CaPdCuGa in R3m
functional: DFT (r2SCAN)
Pd 4d orbital occupancy per atom: 9.4
barycentre of the filled part of the Pd 4d band referenced to the Fermi energy: -3.39 eV
Cu 3d orbital occupancy per atom: 9.8
barycentre of the filled part of the Cu 3d band referenced to the Fermi energy: -3.11 eV
Ga 4s orbital occupancy per atom: 1.4
barycentre of the filled part of the Ga 4s band referenced to the Fermi energy: -6.76 eV

Ca2Rh3AuSn4 in P-4m2
functional: DFT (r2SCAN)
Sn 5p orbital occupancy per atom: 2.9
barycentre of the filled part of the Sn 5p band referenced to the Fermi energy: -3.15 eV

LaRhPdSn in P-3m1
functional: DFT (r2SCAN)
Pd 4d orbital occupancy per atom: 9.3
barycentre of the filled part of the Pd 4d band referenced to the Fermi energy: -3.21 eV
Sn 5s orbital occupancy per atom: 1.3
barycentre of the filled part of the Sn 5s band referenced to the Fermi energy: -8.01 eV
Sn 5p orbital occupancy per atom: 2.7
barycentre of the filled part of the Sn 5p band referenced to the Fermi energy: -3.04 eV

Cu3Au2Zn3 in Pmmm
functional: DFT (r2SCAN)
rigidity modulus: 38.1 GPa
tensile modulus: 105 GPa
transverse contraction ratio: 0.38
ρ_calc: 11.7 g/cm^3
bulk modulus: 141 GPa
universal anisotropy index A^U: 1.9

BaPd4SbAs2 in P4/mmm
functional: DFT (r2SCAN)
ε1 at 633 nm: -7.4
Im(ε) at 633 nm: 11

Ag2ZnAl in P2/m
functional: DFT (r2SCAN)
intensity reflection coefficient at 450 nm: 72 %
intensity reflection coefficient at 550 nm: 74 %
intensity reflection coefficient at 633 nm: 73 %
intensity reflection coefficient at 650 nm: 72 %

YCu2Ge in Cmcm
functional: DFT (r2SCAN)
yttrium electric field gradient (Vzz): 4.14 ×10²¹ V/m²
asymmetry parameter of the electric field gradient at Y: 0.21
copper electric field gradient (Vzz): -2.35 ×10²¹ V/m²
asymmetry parameter of the electric field gradient at Cu: 0.72
magnitude of CQ(Cu): 12.5 MHz
highest pure quadrupole resonance frequency of copper: 6.78 MHz

Sr2RhIr3Ge4 in P-4m2
functional: DFT (r2SCAN)
rigidity modulus: 45.3 GPa
tensile modulus: 122 GPa
transverse contraction ratio: 0.35
ρ_calc: 10.1 g/cm^3
bulk modulus: 132 GPa
universal anisotropy index A^U: 0.21

ZrFeCoSn in F-43m
functional: DFT (r2SCAN)
Zr 4d partial density of states at the Fermi level per eV per Zr atom: 0.23
Fe 3d partial density of states at the Fermi level per eV per Fe atom: 0.47
Co 3d partial density of states at the Fermi level per eV per Co atom: 0.38
Sn 5s partial density of states at the Fermi level per eV per Sn atom: 0.009
Sn 5p partial density of states at the Fermi level per eV per Sn atom: 0.13

Sc3CoAl5 in Amm2
functional: DFT (r2SCAN)
(ρλ)_max (worst transport axis): 33.8 ×10⁻¹⁶ Ω m²

Ta6Ru5Pt in Immm
functional: DFT (r2SCAN)
(ρλ)_max (worst transport axis): 10.2 ×10⁻¹⁶ Ω m²

BaPuBr4 in C2/c
functional: r2SCAN+rVV10
distance between the nearest plutonium and bromine atoms: 3.09 Å
distance between the nearest barium and bromine atoms: 3.28 Å